[RPBE//rev-vdW-DF2] reaction Ru(acac)2(CO)2* → Ru(acac)(CO)2* + acac* on Ru(10-15), acac: acetylacetonate (remark: this method puts whole depositions too far uphill): surface reaction energy ΔE, each adsorbate in its own cell = -3.08 eV